| Crystal | Case | Theory | Remark | Result |
|---|---|---|---|---|
| alpha-cristobalite SiO<sub>2</sub> (101) surface carrying 4.9 × 10¹⁴ single silanols/cm² | band of the bend of CH bonded to two C and O (mixed with the umbrella of CH3 bonded to C; 6 modes per cell) at the reacting site after the step O-H* + Hf(OiPr)4 → O-Hf(OiPr)3* + iPrOH, 1.6 nm² cell | rev-vdW-DF2 | such values missed their lab check in r2SCAN+rVV10; the product may have lower forms | harmonic wavenumber (intensity-weighted mean) 1319 cm-1 |
| Si<sub>3</sub>N<sub>4</sub>(0001) (β phase, clean surface) | band of the antisymmetric C-H stretch of CH3 bonded to N (the 2nd highest in wavenumber of 3 such; one mode per cell) at the reacting site after the step SiMe3(NMe2) → SiMe3* + NMe2*, 1.5 nm² cell | r2SCAN+rVV10 | such values missed their lab check in r2SCAN+rVV10; the product may have lower forms | harmonic wavenumber 3092 cm-1; anharmonic wavenumber (Morse estimate) 2954 cm-1; harmonic wavenumber with D in place of H 2291 cm-1 |
| 2×1-reconstructed (100) face of silicon with one hydrogen atom chemisorbed on every dimer atom | band of the symmetric C-H stretch of CH3 bonded to O (2 modes per cell) at the reacting site after the step Si-H* + SiPh(OMe)3 → Si-SiPh(OMe)2* + MeOH, 1.2 nm² cell | r2SCAN+rVV10 | the product may have lower forms | harmonic wavenumber (intensity-weighted mean) 2972 cm-1; anharmonic wavenumber (Morse estimate) 2838 cm-1; harmonic wavenumber with D in place of H 2132 cm-1 |